DFT results

According to r2SCAN, Al1 Na1 S4 Si1 (Cmcm, No. 63) has a distance to the next valence band of 0.22 eV.